Simulation summary

## N on NbSi2(10-12), Si-terminated and precovered with 15.6 Si adatoms/nm², slab cell with a surface area of 1.53 nm²
rev-vdW-DF2 results
remark: the surface itself rearranges; the layer rearranges into a lower form than its reference; the layer has a lower arrangement that the search missed; the layer is metastable
q_Bader(ads): -2.24 e
ΔΦ (after minus before adsorption): -0.06 eV
highest-frequency harmonic mode of the adsorbate: 714 cm-1

## CH3 adsorbed on the Ru(10-15) surface with 1.8 preadsorbed EtCp ligands per nm², slab cell with a surface area of 1.69 nm²
rev-vdW-DF2 results
q_Bader(ads): -0.32 e
ΔΦ (after minus before adsorption): -0.09 eV
highest-frequency harmonic mode of the adsorbate: 2990 cm-1

## CH2CHCHCHCHCH ring adsorbed on Ir(100)
rev-vdW-DF2 results
q_Bader(ads): -0.12 e
work function change upon adsorption at one adsorbate per 1.19 nm²: -0.95 eV
highest-frequency harmonic mode of the adsorbate: 3089 cm-1

## MoO2F2 on Mo(110) with 23.2 preadsorbed B atoms per nm², slab cell with a surface area of 1.12 nm²
rev-vdW-DF2 results
q_Bader(ads): -0.70 e
ΔΦ (after minus before adsorption): 0.34 eV

## H2O2 adsorbed on bare monoclinic HfO2(001), coverage 0.95 per nm², intact
r2SCAN+rVV10 results
remark: the surface is metastable, as it has a lower form; at best metastable, as a reacted form is lower in r2SCAN+rVV10; a bond of the surface opens
total Bader charge summed over the adsorbate atoms, net of nuclear charge: -0.01 e
vacuum level shift ΔE_vac due to adsorption: -0.25 eV

## SiHBr2 on the Mo/Si-terminated (110) surface of tetragonal MoSi2
rev-vdW-DF2 results
remark: some starts fell apart, so it may be short-lived
q_Bader(ads): -0.56 e
work function change upon adsorption at one adsorbate per 1.25 nm²: 0.25 eV
highest-frequency harmonic mode of the adsorbate: 2058 cm-1

## SiH2Cl2 adsorbed on Ni-terminated δ-Ni2Si(100) (axes b < a < c) precovered with 13.4 Si per nm², 1.05 nm² cell
rev-vdW-DF2 results
q_Bader(ads): -0.05 e
ΔΦ (after minus before adsorption): 0.03 eV
highest-frequency harmonic mode of the adsorbate: 2210 cm-1

## C2H5OH adsorbed on clean TaC(100), intact molecule, surface coverage 0.78 nm^-2
r2SCAN+rVV10 results
total Bader charge summed over the adsorbate atoms, net of nuclear charge: 0.00 e
change in surface work function due to the adsorbate: -0.63 eV

## dicobalt hexacarbonyl tert-butylacetylene adsorbed on fluorinated rutile SnO2(110), with 4.7 terminal F and 4.7 bridging F per nm², intact molecule, surface coverage 0.78 nm^-2
r2SCAN+rVV10 results
remark: the gap nearly closes, so it's sensitive to the cell and method
total Bader charge summed over the adsorbate atoms, net of nuclear charge: 0.83 e
vacuum level shift ΔE_vac due to adsorption: -2.80 eV
size of the Hirshfeld-partitioned spin moment on the adsorbed species: 0.83 Bohr magnetons

## trisilylamine adsorbed on Si(110), with one H on each top Si atom, intact molecule, surface coverage 0.80 nm^-2
r2SCAN+rVV10 results
total Bader charge summed over the adsorbate atoms, net of nuclear charge: 0.00 e
vacuum level shift ΔE_vac due to adsorption: 0.00 eV

## adsorbed C2 on CoAl(110) (mixed Al/Co termination, I precoverage 3.3 nm⁻²), slab cell with a surface area of 0.91 nm²
rev-vdW-DF2 results
q_Bader(ads): -1.72 e
ΔΦ (after minus before adsorption): 0.18 eV
highest-frequency harmonic mode of the adsorbate: 1576 cm-1

## adsorbate cyclo[C(CH2CH3)(SiCl2)CHCHCHCH] on a CoSi2(110) slab with Co and Si both in the terminating layer
rev-vdW-DF2 results
q_Bader(ads): -0.72 e
work function change upon adsorption at one adsorbate per 1.62 nm²: -0.28 eV
highest-frequency harmonic mode of the adsorbate: 3100 cm-1